compound  symmetry  case  method  remark  result
monoclinic Sr5N2S2  C2/m, monoclinic  -  LDA  -  hole mass (harmonic mean over directions) 2.060 m_e
monoclinic La2PtGa  P2_1/m, monoclinic  -  MACE-MPA-0 (machine-learned potential)  -  bulk modulus 57 GPa
Ni2AuSn4  R-3m  (11-20) surface, 8.4 Å film  HSE06  -  density of states within about 0.2 eV of the Fermi level 0.494 states/eV per atom
Ta3Fe  Pm-3n  neutral Fe vacancy, 32-atom cell  HSE06  -  density of states within about 0.4 eV of the Fermi level 0.501 states/eV per atom
Zr6GaBi2  P-62m  -  rev-vdW-DF2  -  density of states within about 0.4 eV of the Fermi level 0.501 states/eV per atom
GaS  R-3m  Sb substituting for S, 1 in 26  r²SCAN+D3(BJ)-ATM  -  substitution energy 2.8 eV
orthorhombic MnPt2Ni5  Pmmm, orthorhombic  -  PBEsol  -  lattice constant a 3.608 Å; lattice constant b 3.629 Å; lattice constant c 7.253 Å
La2Se3S  Imm2  -  r2SCAN  doubtful  electron effective mass 0.70 m_e
FeSi-type PtAl  -  Mn replacing Pt, 6.25% Mn doping  HSE06  -  density of states within about 0.4 eV of the Fermi level 0.113 states/eV per atom; spin polarisation near the Fermi level -21.06 %; net spin moment of the cell 4.585 μB; largest spin moment on one atom 4.290 μB
VPd3  Pm-3m  Zr substituting for V, 1 in 8  PET-OMat-S (machine-learned potential)  not the ground state  substitution energy -2.2 eV
tetragonal BaPt4B4 (001) surface  I4/m, tetragonal  5.3 Å thick film  HISS  -  work function 4.1 eV
rhombohedral Ni2Cu2Al3  R3m, rhombohedral  -  r²SCAN+rVV10  -  density of states within about 0.2 eV of the Fermi level 0.503 states/eV per atom
Sr3Zn2Al7  C2/m  neutral Sr vacancy (16-fold site), 36-atom cell, from the pure elements  r²SCAN+rVV10  doubtful: it includes the strain energy of another functional's geometry  formation energy 2.2 eV
orthorhombic Sc8C2BiPb3  Amm2, orthorhombic  -  HSE06  -  calculated band gap 0.0 eV
orthorhombic YScPd  Pnma, orthorhombic  Au replacing Pd, 1 out of 8  OFR2  doubtful: it includes the strain energy of another functional's geometry  substitution energy -0.2 eV
rhombohedral Rh3Ga4  R-3m, rhombohedral  neutral Rh-site vacancy (11-fold site), 28-atom simulation cell, Rh-rich chemical potentials  r2SCAN  -  formation energy 1.4 eV
tetragonal Ti3Cu4  I4/mmm, tetragonal  W replacing Ti (10-fold site), 1 out of 15  r2SCAN  -  density of states within about 0.4 eV of the Fermi level 0.471 states/eV per atom; spin polarisation near the Fermi level 0.89 %; largest spin moment on one atom 0.272 μB
Cr2Ga2SeS5  Cm  -  optB88-vdW  -  largest spin moment on one atom 2.879 μB
rhombohedral NaLi4NBr2  R-3m, rhombohedral  neutral Na-site vacancy, supercell size: 32 atoms, reference: pure elements  r2SCAN  -  formation energy 1.6 eV
orthorhombic Hf4RhPd  Cmmm, orthorhombic  -  r²SCAN+SOC  doubtful: it includes the strain energy of another functional's geometry  formation energy -0.6 eV/atom
tetragonal TmMn2Ge2 (100) surface  I4/mmm, tetragonal  3.9 Å thick film  PBEsol  doubtful  density of states within about 0.2 eV of the Fermi level 2.356 states/eV per atom
tetragonal VPdAu  I4mm, tetragonal  -  PBEsol  -  density of states within about 0.2 eV of the Fermi level 0.997 states/eV per atom; mean Fermi velocity 3.370 10⁵ m/s; shear modulus (Hill average) 74.79 GPa; Young's modulus (Hill average) 199.5 GPa; elastic constant C11 324.3 GPa; elastic constant C12 116.8 GPa
hexagonal lanthanum(III) bromide (0001) surface  -  15.6 Å thick film  sX-LDA  -  ionization potential 7.4 eV
hexagonal CaIn2  P6_3/mmc, hexagonal  -  r2SCAN  -  volume 27 Å³/atom